OH-terminated α-cristobalite SiO2(101) with 4.9 single Si-OH groups per nm², band of the rock of CH3 bonded to Hf (mixed with the motion of the slab's own bonds; 3 modes per cell) at the reacting site after the step O-H* + Hf(MeCp)2Me(OMe) → O-Hf(MeCp)Me(OMe)* + MeCpH, simulation cell of 1.6 nm² / r2SCAN+rVV10 (remark: such values missed their lab check in r2SCAN+rVV10; the product may have lower forms; less sure, as it couples to atoms that were held) / intensity-weighted average harmonic wavenumber: 546 cm^-1 / harmonic wavenumber with deuterium substituted for hydrogen: 453 cm^-1
F-43m InSb containing 4.5×10²⁰ cm⁻³ of Se_Sb defects (3.12% of Sb sites), periodic dopant array, charge state q = 0, cell fixed to the undoped r2SCAN+rVV10 lattice, no SOC / HSE06 on r2SCAN geometries (remark: this method missed its lab check; the sampled k-points may miss some valleys) / electron effective mass from the plasma frequency: 0.172 m₀ / unscreened Drude plasma energy: 1.90 eV
aminated monoclinic HfO2(001), with 3.8 bridging NH2 and 3.8 bridging OH per nm², C atom (bonded to 3 H and C) of intact adsorbed EtOH, coverage 0.95 per nm² / r2SCAN on r2SCAN+rVV10 geometries (remark: the surface is metastable, as it has a lower form) / initial-state Bader charge of C (no core hole): -0.01 e / Bader charge of C with the core hole (hole charge included): -1.14 e / adsorbate's uptake of Bader electrons in response to core ionisation (overstates the charge transfer): 0.09
amorphous InGaZnO4 (cooled at 270 K/ps), In atom (neighbours O at 2.03, 2.18, 2.19, 2.20, 2.23 and 2.28 Å; nearest metal Ga at 3.11 Å; 4.41 Å from the defect) at an O vacancy with one H 3.7 Å away (charge 0; as H on metal; the missing O was bonded to 2 In and 1 Ga; the metals nearest to the vacant site are In at 2.0 Å, Zn at 2.2 Å, Zn at 2.6 Å, Zn at 2.7 Å and Ga at 2.9 Å) / LAK on r2SCAN geometries (remark: not checked against measurements; a learned potential made the glass; it may ionize in a larger cell; the isotropic part lacks core polarization) / Fermi contact term for ¹¹⁵In: 97.0 MHz / weakest principal hyperfine coupling to the indium-115 nucleus: 94.0 MHz / intermediate-magnitude principal value of the ¹¹⁵In hyperfine tensor: 94.0 MHz / largest-magnitude principal value of the ¹¹⁵In hyperfine tensor: 103 MHz
polar o-HfO2 with 6.25% of the cations replaced by Ba and 3.12% of the O sites left vacant as compensation, (111) film with ε_xx = ε_yy = -2% in the film plane, one Hf30Ba2O62 SQS supercell, homogeneous reversal via space group Pbcm, O atoms traversing the cation planes / GGA-PBEsol (remark: the same calculation in r2SCAN+rVV10 missed its lab check; real films switch at far lower fields) / intrinsic E_c from the steepest slope of the path (forward): 16.2 MV/cm / backward intrinsic coercive field (maximum-slope estimate from the switching path): 19.4 MV/cm
one scandium atom on an unsupported InSe monolayer with one selenium vacancy on the upper side, at the saddle point for penetration through the sheet / r2SCAN+rVV10 / h above the central plane of the sheet: 1.72 Å / q_Bader(Sc): 1.49 e / Hirshfeld moment on Sc: 0.31 μ_B / spin moment of the whole cell (N↑ − N↓): 1 μ_B / shortest Sc–Se interatomic distance: 2.43 Å / shortest Sc–In interatomic distance: 2.87 Å
a shorted capacitor of polar (Pca21) Hf0.5Zr0.5O2 (001) between O-ended IrO2(100) electrodes, 8 cation planes thick, ordered alloy, rutile IrO2 strained to fit the film, abrupt single-domain model, polarization counted from cubic fluorite, with 1/2 O removed and 1/2 F added for each outermost cation at its top interface, polarized toward the top interface / LDA on r2SCAN+rVV10 geometries (remark: the same calculation in HSE06 missed its lab check; an electrode reconstructed; the film became distorted at an interface) / electron barrier height for polarization directed away from the interface: 3.11 eV / electron injection barrier at the electrode to which the polarization points: 1.50 eV / hole barrier Φ_h at the interface with negative bound polarization charge: 0.87 eV / Schottky barrier for holes Φ_Bp (P toward the contact): 2.48 eV
C [Fd-3m], Ca on C's site, neutral / HSE06 (remark: rough, as its electronic state depends on the k-points) / on-site force constant of Ca along the softest direction: 20.9 eV/Å² / intermediate principal on-site spring constant k_mid of calcium: 32.4 eV/Å² / largest eigenvalue of the on-site force-constant matrix of Ca: 64.9 eV/Å²